Computed values

formula; case; functional; net unpaired spin inside the atomic Voronoi polyhedron [electrons]
monoclinic hafnium dioxide; Ti dopant on a Hf site paired with a Sn dopant on a Hf site, charge +1, spin 1/2, about C1 symmetry, nucleus: Sn with 7 O at 2.03 to 2.37 Å, part of the defect, 2.27 Å from the atom with the most spin; DD-PBE0 on HSE06 geometries; -0.004